DFT results

With HISS, we obtain for near-interface V_O, monoclinic HfO2(001) on amorphous SiO2 (0.5 Å into the monoclinic HfO2 from interface 2) (remark: one site in one model; includes a wider rearrangement of the stack; the same calculation in HSE06 missed its lab check) a thermodynamic transition level ε(+2/+1) referenced to the valence band maximum of monoclinic HfO2 of 3.78 eV and a thermodynamic transition level ε(+1/0) referenced to the valence band maximum of monoclinic HfO2 of 3.98 eV.